First-principles data

At the r²SCAN+rVV10 level, Nb2WO8 (P21/m) shows a stabilization energy due to electron self-trapping of 0.06 eV and a self-trapped electron level depth of 0.68 eV. According to DFT-r2SCAN, triclinic CaHf15O31 (P1, triclinic) has a stabilization energy due to electron self-trapping of 1.05 eV, a self-trapped electron level depth of 2.21 eV and an E_CBM − E_level for an electron self-trapped on hafnium of 2.21 eV. At the DFT-r2SCAN level, tetragonal NaCaSbO4 (P4_122, tetragonal) (remark: no self-trapped carrier was found) shows a stabilization energy due to electron self-trapping of 0.00 eV. According to DFT-r2SCAN, Rb6K2Na3InAl4F24 (R-3m) has a stabilization energy due to electron self-trapping of 1.41 eV and a self-trapped electron level depth of 3.02 eV. According to DFT-r2SCAN, Na15CuSi16O16N16 (P1) has a stabilization energy due to electron self-trapping of 0.74 eV and a self-trapped electron level depth of 2.27 eV. At the r²SCAN+rVV10 level, V2O5 (P4) shows a stabilization energy due to electron self-trapping of 0.11 eV and a self-trapped electron level depth of 0.81 eV. According to DFT-r2SCAN, monoclinic CaZnWO5 (C2/m, monoclinic) has a stabilization energy due to electron self-trapping of 1.07 eV, a self-trapped electron level depth of 2.41 eV and a self-trapping energy EST of an electron polaron on a metal or metalloid atom of 1.07 eV. At the DFT-r2SCAN level, tetragonal TiGeO4 (I-4m2, tetragonal) (remark: no self-trapped carrier was found) shows a stabilization energy due to electron self-trapping of 0.00 eV.